We ran r²SCAN+rVV10 on rev-vdW-DF2 geometries on an ordered monolayer of the amine C6H7N (R-NH2 → RNH2*, R = phenyl) on unmodified RuO2 (110) surface (areal density 5.1 nm⁻², 2-molecule supercell) (remark: not checked against measurements; r2SCAN+rVV10's magnetism here may be an artefact) and found that its substrate workfunction (WF) before SAM deposition is 5.61 eV.
We ran PBEsol on r²SCAN geometries on Co diffusing by the vacancy mechanism in trigonal Ni2Al3 [P-3m1, #164] (substitutional on the Al site, paired with V_Al) (remark: not checked against measurements; an upper bound; activation energies built on it missed their lab check) and found that its migration energy in the (001) plane is 1.22 eV, its upper bound on the 3D migration barrier is 1.45 eV and its highest saddle-point energy for solute jumps, relative to the most stable solute–vacancy pair is 1.22 eV.